- Hg4ZnTe5 [R3m]: r2SCAN+rVV10 volume 33 Å³/atom
- Pd₇Sc₂Nb₁₂Mo₈Se₈S₃₂ [R3m]: DFT (r2SCAN) volume 19 Å³/atom